DFT results

DFT (LDA) gives a rhenium-for-titanium substitution (Re_Ti) in ramsdellite TiO2 (Pnma) (1 in 8) (remark: doubtful) a calculated maximum bandgap in the neighbourhood of the Fermi energy of 1.668 eV. In the lab, undoped TiO2 (anatase, I41/amd) shows a band gap of 3.2 eV (bulk).
DFT-r2SCAN predicts that the (100) surface of Na3CrO4 (I-42m) (10.0 Å film) has an average nearest-neighbor distance ⟨d_NN⟩ of 1.912 Å, a film thickness measured between the outermost atomic centers of 9.009 Å and a closest atom–atom distance of 1.660 Å.
DFT (LDA) predicts that a (001) slab of CaSn2Te3 (about 13 Å thick ({110} on the underlying cubic axes), with S for the outermost Te) has a calculated min. direct gap of 0.726 eV.
DFT-r2SCAN predicts that a neutral Ca-on-Au antisite (next to 12 Au) in CaAu7 (Fm-3m) (32-atom cell) has a near-Fermi-level density of states (DOS, window half-width ≈ 0.4 eV) of 0.320 states/eV per atom.
DFT-r2SCAN predicts that the (100) surface of Ag7In3 (C2/m) (21.9 Å film) has a calculated bandgap energy of 0.0 eV.
r²SCAN+rVV10 predicts that an antimony-for-niobium substitution (Sb_Nb) in orthorhombic ScNbO4 (Pnc2) (1 in 8) has a substitution energy of 4.8 eV.
DFT-PBEsol gives the (110) surface of monoclinic Sc8C2N3 (C2/m) (11.0 Å film) a calculated bandgap energy of 0.0 eV.
DFT-PBEsol gives monoclinic Cs2BaHg2S4 (C2/m) a Hill-averaged shear modulus G_H of 12.29 GPa, a Young's modulus E in the Hill approximation of 31.08 GPa, a frequency of the highest optical mode at Γ in the computed cell of 277.5 cm⁻¹, a Hill-averaged Poisson ratio of 0.264, a longitudinal wave velocity of the polycrystalline aggregate of 2.640 km s⁻¹ and a shear sound speed (polycrystalline) of 1.495 km s⁻¹.
DFT-HSE06 gives the (110) surface of tetragonal CoPtNi2Al4 (P4mm) (6.1 Å film) a near-Fermi-level density of states (DOS, window half-width ≈ 0.2 eV) of 0.284 states/eV per atom, a spin polarization near the Fermi level of 8.40 % and a largest on-site spin moment of 1.658 Bohr magnetons.
HISS predicts that the (001) surface of cubic NiSeS (P213) (8.5 Å film) (remark: doubtful: it includes the strain energy of another functional's geometry) has an E_surf of -0.6 J m⁻².
DFT-PBEsol gives a gallium-for-magnesium substitution (Ga_Mg) in tetragonal Ca2MgAg4Al3 (P-4m2) (1 in 4) (remark: doubtful) a substitution energy of -0.1 eV.
DFT-HSE06 predicts that a neutral missing scandium atom (v_Sc) (site 2 of 3) in tetragonal LaSc3Zn4 (P4/mmm) (32-atom cell) has a near-Fermi-level density of states (DOS, window half-width ≈ 0.4 eV) of 0.646 states/eV per atom.